{"formula": "Mn5 Si3", "sg": "Cmmm, orthorhombic", "xc": "r2SCAN", "heat of formation [eV atom⁻¹]": -0.26, "lab value": "Mn5 Si3 (D88, P63/mcm): formation enthalpy -48 kcal/mol (298 K)"}
{"formula": "As4 La2 Rh3 Ti1", "sg": "P-4m2, tetragonal", "xc": "r2SCAN", "average net Bader charge per La atom [e]": 1.57, "average net Bader charge per Ti atom [e]": 1.33, "average net Bader charge per Rh atom [e]": -0.64, "average net Bader charge per As atom [e]": -0.64}